Computed values

Q: What does PBEsol give for zincblende gallium phosphide(110) surface (5.8 Å film)?
A: The E_vac − E_CBM is 5.00 eV.
Measurements on it find an electron affinity of 3.45 eV (single crystal, (110) face, cleaved surface, approximate preliminary value, photoemission).

Task: estimate the PBE result for monoclinic HZO(100) surface [No. 4] (15.3 Å film).
Answer: E_vac − E_CBM 3.72 eV

Task: estimate the PBE result for a two-dimensional crystal of trigonal Ge2SbScSe5 [No. 156] (1 layer) (remark: doubtful).
Answer: E_vac − E_CBM 5.38 eV

Task: estimate the PBEsol result for cubic boron arsenide(110) surface (6.8 Å film).
Answer: E_vac − E_CBM 4.90 eV

Task: estimate the HSE06@PBE result for a (111)-oriented slab of rubidium sulfide (about 9 Å thick).
Answer: E_vac − E_CBM 1.04 eV

Q: What does PBEsol give for rhombohedral CdPb4STe4(11-20) surface [No. 160] (6.6 Å film)?
A: The E_vac − E_CBM is 4.31 eV.

Q: What does PBEsol give for cubic double perovskite BYNO(110) surface (8.9 Å film)?
A: The E_vac − E_CBM is 2.96 eV.

Q: What does LDA give for a sheet of MoSSe [Pm] (2 layers) (remark: doubtful)?
A: The E_vac − E_CBM is 4.56 eV.

Task: estimate the PBEsol result for a two-dimensional crystal of rhombohedral InSbSeTe2 [No. 160] (2 layers) (remark: doubtful).
Answer: E_vac − E_CBM 4.37 eV

Q: What does PBE give for tetragonal HfO6Sr2Ti(100) surface [No. 87] (11.3 Å film)?
A: The E_vac − E_CBM is 3.14 eV.

Task: estimate the PBE+D3(BJ) result for monoclinic Al4AsP3(010) surface [No. 8] (9.8 Å film).
Answer: E_vac − E_CBM 4.69 eV

Task: estimate the SCAN result for rhombohedral alumina(11-20) surface [No. 160] (9.0 Å film).
Answer: E_vac − E_CBM 2.94 eV
Experiment gives Al2O3 (phase not stated) an electron affinity of 1.92 eV.

Task: estimate the PBEsol result for zincblende tin carbide(110) surface (5.3 Å film, hydrogen-capped).
Answer: E_vac − E_CBM 2.45 eV

Task: estimate the PBE0@PBE result for a two-dimensional crystal of monoclinic Br6Mg2Sn [No. 12] (2 layers).
Answer: E_vac − E_CBM 2.86 eV

Task: estimate the PBEsol result for chalcopyrite silver gallium sulfide(110) surface [No. 122] (4.0 Å film).
Answer: E_vac − E_CBM 3.78 eV

Task: estimate the PBE result for tetragonal As3GaIn2(100) surface [No. 119] (4.2 Å film).
Answer: E_vac − E_CBM 3.87 eV